{"compound": "Zr3RhCo2Ga3 (10-10)", "space_group": "P-62m", "system": "18.0 Å film", "method": "GGA-PBEsol", "density of states within about 0.2 eV of the Fermi level [states/eV per atom]": 0.725}
{"compound": "Nb2VAu (110)", "space_group": "P4/mmm", "system": "4.6 Å film", "method": "r2SCAN+SOC", "density of states within about 0.2 eV of the Fermi level [states/eV per atom]": 0.867}
{"compound": "Y5PdTe4", "system": "film with its surfaces parallel to the (110) planes, about 13 Å thick (on the ordered crystal's own axes), with Se for the outermost Te", "method": "GGA-PBEsol", "density of states within about 0.2 eV of the Fermi level [states/eV per atom]": 0.759}
{"compound": "YNiAl3 (001)", "space_group": "Pnma", "system": "21.1 Å film", "method": "HSE", "density of states within about 0.2 eV of the Fermi level [states/eV per atom]": 0.334}
{"compound": "YPt2Al", "space_group": "P63/mmc", "method": "vdW-DF-cx", "density of states within about 0.2 eV of the Fermi level [states/eV per atom]": 0.497}
{"compound": "Mg2AuAg (110)", "space_group": "Fm-3m", "system": "6.9 Å film", "method": "r2SCAN+D3(BJ)-ATM+SOC", "remark": "doubtful", "density of states within about 0.2 eV of the Fermi level [states/eV per atom]": 0.369}
{"compound": "Nb5Pt4Cu", "space_group": "P4/mmm", "system": "(110) surface, 7.9 Å film", "method": "GGA-PBEsol", "remark": "doubtful", "density of states within about 0.2 eV of the Fermi level [states/eV per atom]": 1.065}
{"compound": "PtBiSb (001)", "space_group": "P213", "system": "13.2 Å film", "method": "LDA", "density of states within about 0.2 eV of the Fermi level [states/eV per atom]": 0.359}